Calculated properties

| compound | symmetry | system | method | remark | result | observed |
|---|---|---|---|---|---|---|
| P63/mmc Ti(10-11) on P-1 Te3SeO8(001) | - | - | r2SCAN+rVV10 with HSE06 band edges | this method failed a lab check: a barrier's change between two metals on one substrate | n-type Schottky barrier 0.845 eV; p-type Schottky barrier 3.07 eV | - |
| trigonal Sc₂C(0001) on hexagonal GaN(11-20), lattice match 2 | - | - | r2SCAN+rVV10 | - | minimum interfacial distance 2.21 Å; interface dipole potential -0.404 eV | - |
| amorphous Al0.8Ba0.2O0.85N0.37 on GaN | - | - | r²SCAN | a learned potential made the glass | insulator density 3.46 g/cc; electronic contribution to the insulator's dielectric constant 3.13 | - |
| PbHfO4 | P2/c | partner: Ag(001) | r2SCAN+rVV10 | - | adhesion energy per unit area on Ag(001) calculated with r2SCAN+rVV10 1.70 J m⁻²; wetting ratio W_ad/2γ with Ag(001) (r²SCAN+rVV10) 0.66; r2SCAN+rVV10 interfacial energy with Ag(001) 0.81 J m⁻² | - |
| P-3m1 HfSe2(0001) on P63/mmc GaSe(0001) | - | - | r2SCAN+rVV10 with HSE06 band edges | - | valence band offset E_v(HfSe₂) − E_v(GaSe) -0.392 eV; conduction band offset E_c(HfSe₂) − E_c(GaSe) -1.19 eV | - |
| cubic ZnSe₂(100) on cubic MgSe₂(100) | - | - | r2SCAN+rVV10 | - | work of separation (WoS) 0.973 J m⁻²; minimum interfacial distance 2.61 Å; interface dipole potential 0.228 eV | - |
| TiO₂(100) (P4₂/mnm) on zircon-type HfSiO₄(110), lattice match 2 | - | - | r2SCAN+rVV10 | - | work of separation (WoS) 2.05 J m⁻²; minimum interfacial distance 1.95 Å; interface dipole potential -0.268 eV | - |
| α-Al(110) contact to cubic ZnSe(110) | - | - | r2SCAN+rVV10 with HSE06 band edges | this method failed a lab check: a barrier's change between two metals on one substrate | n-type Schottky barrier 0.859 eV; p-type Schottky barrier 1.48 eV | Al on ZnSe: Schottky barrier for electrons 0.76 eV (300 K), Schottky barrier for holes 1.94 eV (interface Fermi level above valence band maximum) |
| cubic La(111) on orthorhombic Ag₃AsS₄(010) | - | - | r2SCAN+rVV10 | this method failed a lab check: work of separation | work of separation (WoS) 3.90 J m⁻² | - |
| Fm-3m NaI(110) on Pbam Ca2SnO4(010), fit 2 | - | - | r2SCAN+rVV10 | - | work of separation (WoS) 0.615 J m⁻²; minimum interfacial distance 2.27 Å; interface dipole potential 1.46 eV | - |
| bilayer with MoS₂ on top of MoO₃ | - | - | r2SCAN+rVV10 with HSE06 band edges | unreliable, as it has next to no gap; this method failed a lab check: barrier for holes | valence band offset E_v(MoO₃) − E_v(MoS₂) -2.47 eV | - |
| CsCl-type HoHg(111) on hexagonal AlN(10-10), lattice match 2 | - | - | r2SCAN+rVV10 | - | minimum interfacial distance 2.25 Å; interface dipole potential 0.237 eV | - |
| P63/mmc MoTe2(0001) on Fm-3m HfO2(111), fit 2 | - | - | r2SCAN+rVV10 | - | work of separation (WoS) 0.342 J m⁻²; minimum interfacial distance 3.22 Å; interface dipole potential 0.0539 eV | - |
| ZnSe/AlP on GaAs0.33P0.67(110) | - | - | HSE06 with spin–orbit coupling | this method failed a lab check: barrier for electrons | conduction band offset E_c(AlP) − E_c(ZnSe) -0.282 eV | - |
| cubic NaCl(110) on tetragonal ZnF₂(110), lattice match 2 | - | - | r2SCAN+rVV10 | - | work of separation (WoS) 0.521 J m⁻²; minimum interfacial distance 2.30 Å; interface dipole potential -1.14 eV | - |
| cubic GaP(100) on kesterite Cu₂ZnSnS₄(100) | - | - | r2SCAN+rVV10 | - | minimum interfacial distance 2.22 Å | - |